Within r2SCAN+rVV10, melt-quenched amorphous germanium-antimony-tellurium (13 at.% Ge, 14 at.% Sb and 73 at.% Te) (remark: a learned potential made the glass; its conductivities tend to be high) is found to have a Cahill-Pohl minimum thermal conductivity at 300 K of 0.25 W/(m K), a Cahill-Pohl minimum thermal conductivity at high temperature of 0.25 W/(m K), a longitudinal speed of sound of 2.29 km/s and a transverse speed of sound of 1.25 km/s.
amorphous Ga13Se55Te32 was studied in r2SCAN+rVV10 (remark: a learned potential made the glass; this method failed its lab check; its conductivities tend to be low), where its Allen-Feldman thermal conductivity at 300 K equals 0.137 W/(m K) and its thermal diffusivity at 300 K equals 0.107 mm²/s.